Calculated properties

## Hf2ZrSb (Cmcm)
r2SCAN meta-GGA results
optical absorption per unit volume of a small spherical particle in water between 400 and 700 nm: 16 μm²/μm³
optical absorption per unit volume of a small spherical particle in water between 700 and 1350 nm: 5.7 μm²/μm³